Formula, Symmetry, System, Functional, Remark, Substitution energy [eV]
rhombohedral PtN2O2, #166, "substitutional Co on the Pt site, 1 in every 7 substituted", rVV10, doubtful: the cell isn't fully relaxed, -1.0
tetragonal Ni2FeNb, #139, "substitutional Ta on the Nb site, 1 in every 9 substituted", r2SCAN, -, -0.2
rock-salt zinc monoxide, #225, "substitutional Ca on the Zn site, 1 in every 27 substituted", PET-OMat-S+D3(BJ) (machine-learned potential), -, -3.3
tetragonal Al4Co2TaTi, #99, "substitutional Hf on the Ta site, 1 in every 4 substituted", vdW-DF-cx, doubtful: it includes the strain energy of another functional's geometry, -0.4
cubic Rh3ZrB, #221, "substitutional Cu on the Rh site, 1 in every 24 substituted", HSE06, doubtful: it includes the strain energy of another functional's geometry, 2.6
double perovskite RuLa2NaO6, -, "substitutional Re on the Ru site, 1 in every 4 substituted", r2SCAN+rVV10, not the ground state, -1.8
Sc3Zr, C2/m, "Lu substituting for Sc (site 1 of 3), 1 in 24", PBEsol, -, 0.1
tetragonal RbF2, #139, "substitutional Cs on the Rb site, 1 in every 8 substituted", r2SCAN, -, -0.2
tetragonal AlCuPt2, #123, "substitutional Sb on the Cu site, 1 in every 8 substituted", r2SCAN+D3(BJ), -, 1.6
zinc-blende mercury(II) sulfide, -, "substitutional Pb on the Hg site, 1 in every 16 substituted", OFR2, doubtful: it includes the strain energy of another functional's geometry, -0.3
monoclinic ordered Mg2.5Zn0.5In, #12, "substitutional Sn on the In site, 1 in every 8 substituted", r2SCAN+SOC, doubtful: it includes the strain energy of another functional's geometry, 0.1
orthorhombic stannous sulfide, #62, "substitutional Ca on the Sn site, 1 in every 16 substituted", r2SCAN+rVV10, -, -3.3
monoclinic ScBa2P2, #15, "substitutional Se on the P site, 1 in every 12 substituted", PBEsol, -, -0.6
rhombohedral Cu4CaAs2, #166, "substitutional Hg on the Cu site (next to 4 As and 6 Cu), 1 in every 16 substituted", GAM, doubtful: it includes the strain energy of another functional's geometry, 1.9
vesignieite (BaH2Cu3V2O10), #12, "substitutional S on the O site (site 1 of 4), 1 in every 20 substituted", PBEsol, not the ground state; doubtful, 1.9
tetragonal Ti2WHfO8, #115, "substitutional Nb on the W site, 1 in every 4 substituted", r2SCAN+SOC, doubtful, -3.0